Calculated properties

C (space group Fd-3m), Cd on C's site
functional: DD-RSH-CAM
ZPL of the conduction-band-to-defect transition (initial charge state 0): 2.84 eV
structural relaxation energy after a defect of charge 0 captures an electron: 0.09 eV
avg. phonon energy (e⁻ capture at q = 0): 120 meV
lower limit on the Huang–Rhys factor for electron capture by a center of charge 0: 0.8
classical ΔE<sub>b</sub> for nonradiative electron capture at charge 0: 19.95 eV
emission peak energy for radiative electron capture in charge state 0: 2.75 eV

tetragonal rutile tin dioxide, B<sub>Sn</sub> defect
functional: DD-RSH-CAM
remark: this method missed its lab check on levels
ZPL of the conduction-band-to-defect transition (initial charge state 0): 1.47 eV
structural relaxation energy after a defect of charge 0 captures an electron: 1.28 eV
avg. phonon energy (e⁻ capture at q = 0): 63 meV
lower limit on the Huang–Rhys factor for electron capture by a center of charge 0: 20.4
classical ΔE<sub>b</sub> for nonradiative electron capture at charge 0: 0.01 eV

aluminum antimonide, As<sub>Al</sub> defect
functional: DD-RSH-CAM
ZPL of the conduction-band-to-defect transition (initial charge state +1): 1.11 eV
structural relaxation energy after a defect of charge +1 captures an electron: 0.13 eV
avg. phonon energy (e⁻ capture at q = +1): 29 meV
lower limit on the Huang–Rhys factor for electron capture by a center of charge +1: 4.3
classical ΔE<sub>b</sub> for nonradiative electron capture at charge +1: 1.91 eV
emission peak energy for radiative electron capture in charge state +1: 0.98 eV

wurtzite ZnO (space group P63mc), Cu on Zn's site
functional: HSE06 hybrid DFT
remark: this method missed its lab check on levels
ZPL of the conduction-band-to-defect transition (initial charge state +1): 2.34 eV
structural relaxation energy after a defect of charge +1 captures an electron: 0.72 eV
avg. phonon energy (e⁻ capture at q = +1): 68 meV
lower limit on the Huang–Rhys factor for electron capture by a center of charge +1: 10.7
classical ΔE<sub>b</sub> for nonradiative electron capture at charge +1: 0.91 eV
emission peak energy for radiative electron capture in charge state +1: 1.62 eV

fluorite calcium fluoride, B<sub>i</sub> defect
functional: r²SCAN with HSE06 band edges
remark: a lower state may be missing
ZPL (h⁺ capture at q = +1): 5.22 eV
lattice relaxation energy for hole capture by the +1 charge state: 2.95 eV
average phonon energy ⟨ħω⟩ for hole trapping at a defect of charge +1: 55 meV
HR factor S, lower limit (h⁺ capture, charge state +1): 53.8
classical barrier for nonradiative hole capture in charge state +1: 0.44 eV
PL FWHM (300 K, hole capture, initial charge +1): 1.07 eV

molybdenite (molybdenum disulfide) (space group P6<sub>3</sub>/mmc), Co<sub>i</sub> defect
functional: HSE06 hybrid DFT
remark: a lower state may be missing; this method missed its lab check on levels
ZPL (h⁺ capture at q = 0): 1.08 eV
lattice relaxation energy for hole capture by the 0 charge state: 0.10 eV
average phonon energy ⟨ħω⟩ for hole trapping at a defect of charge 0: 37 meV
HR factor S, lower limit (h⁺ capture, charge state 0): 2.8
classical barrier for nonradiative hole capture in charge state 0: 2.30 eV
emission maximum assuming radiative hole capture by a center of charge 0: 0.98 eV

2H-tungsten disulfide (space group P6<sub>3</sub>/mmc), Sn<sub>S</sub> defect
functional: r²SCAN+rVV10 with HSE06 band edges
ZPL of the conduction-band-to-defect transition (initial charge state 0): 0.91 eV
structural relaxation energy after a defect of charge 0 captures an electron: 0.16 eV
avg. phonon energy (e⁻ capture at q = 0): 21 meV
lower limit on the Huang–Rhys factor for electron capture by a center of charge 0: 7.4
classical ΔE<sub>b</sub> for nonradiative electron capture at charge 0: 0.91 eV
photoluminescence linewidth at 300 K for recombination of a conduction-band electron with the defect in charge state 0: 0.22 eV

alpha-aluminum fluoride, Zn<sub>Al</sub> defect
functional: DD-RSH-CAM
remark: a lower state may be missing; this method missed its lab check on levels
ZPL of the conduction-band-to-defect transition (initial charge state 0): 11.12 eV
structural relaxation energy after a defect of charge 0 captures an electron: 2.06 eV
avg. phonon energy (e⁻ capture at q = 0): 91 meV
lower limit on the Huang–Rhys factor for electron capture by a center of charge 0: 22.7
classical ΔE<sub>b</sub> for nonradiative electron capture at charge 0: 9.98 eV
emission peak energy for radiative electron capture in charge state 0: 9.06 eV

ZrO2 (space group P42/nmc), interstitial Mg
functional: r²SCAN with HSE06 band edges + a polaron self-interaction correction
remark: a lower state may be missing
ZPL (h⁺ capture at q = +1): 5.02 eV
lattice relaxation energy for hole capture by the +1 charge state: 0.91 eV
average phonon energy ⟨ħω⟩ for hole trapping at a defect of charge +1: 68 meV
HR factor S, lower limit (h⁺ capture, charge state +1): 13.4
classical barrier for nonradiative hole capture in charge state +1: 4.64 eV
PL FWHM (300 K, hole capture, initial charge +1): 0.63 eV

4H-SiC (space group P63mc), Ru on C's site, on the 2a site with 4 Si neighbours at a mean 1.89 Å
functional: r²SCAN with HSE06 band edges
ZPL of the conduction-band-to-defect transition (initial charge state +1): 2.19 eV
structural relaxation energy after a defect of charge +1 captures an electron: 0.61 eV
avg. phonon energy (e⁻ capture at q = +1): 60 meV
classical ΔE<sub>b</sub> for nonradiative electron capture at charge +1: 1.01 eV
photoluminescence linewidth at 300 K for recombination of a conduction-band electron with the defect in charge state +1: 0.50 eV

In<sub>3</sub>AlAs<sub>4</sub> (space group P-43m), Cr<sub>In</sub> defect, ordered alloy
functional: r²SCAN+rVV10 with HSE06 band edges
remark: this method missed its lab check on levels
ZPL of the conduction-band-to-defect transition (initial charge state +1): 0.75 eV

monoclinic hafnium oxide, Re<sub>Hf</sub> defect
functional: HSE06 hybrid DFT
ZPL (h⁺ capture at q = 0): 2.96 eV
lattice relaxation energy for hole capture by the 0 charge state: 1.43 eV
average phonon energy ⟨ħω⟩ for hole trapping at a defect of charge 0: 55 meV
HR factor S, lower limit (h⁺ capture, charge state 0): 25.9
classical barrier for nonradiative hole capture in charge state 0: 0.41 eV
emission maximum assuming radiative hole capture by a center of charge 0: 1.53 eV